Simulation summary

compound, symmetry, system, method, result, observed
lanthanum bismuth oxide LaBiO4, No. 15, +1% uniaxial strain along [010], HSE, "calculated smallest direct gap 2.662 eV; energy relative to the unstrained cell 0.352 meV/atom; uniaxial stress, positive in tension 1.153 GPa", -
gold molybdenum oxide Au2MoO4, No. 227, -, GGA-PBEsol, calculated smallest direct gap 0.323 eV, -
rock-salt BeO, -, -, HSE, calculated smallest direct gap 10.79 eV, "BeO (P63mc): band gap 10.59 eV (ground-state structure, not zinc-blende)"
tantalum niobium oxide Ta3NbO10, No. 8, -1.6% biaxial strain in the (001) plane, GGA-PBEsol, calculated smallest direct gap 2.465 eV, -
AgInSe2, P42/m, +1% uniaxial strain along [100], DD-r2SCANH, calculated smallest direct gap 4.348 eV, unstrained AgInSe2 (I-42d): band gap 1.18 eV
Sb2Ga2SSe5, No. 8, "+1.5% uniaxial strain along [001], other dimensions held", HSE06+D3, "calculated smallest direct gap 1.179 eV; energy relative to the unstrained cell 0.977 meV/atom; uniaxial stress, positive in tension 0.942 GPa", -
MgTeMoO6, P21212, -, HSE, calculated smallest direct gap 4.266 eV, -
CdMgS2, Cmc21, -, HSE, calculated smallest direct gap 2.230 eV, -
Cs2AlInC4O12, No. 2, -, DD-r2SCANH, calculated smallest direct gap 8.079 eV, -
scheelite-type BaWO4, I41/a, -, M05, calculated smallest direct gap 7.614 eV, -
C4H9N7, No. 11, -, rVV10, calculated smallest direct gap 4.794 eV, -
ScPS4, No. 2, "-2.25% biaxial strain in the (001) plane, other dimensions held", HSE06+D3(BJ), calculated smallest direct gap 2.853 eV, -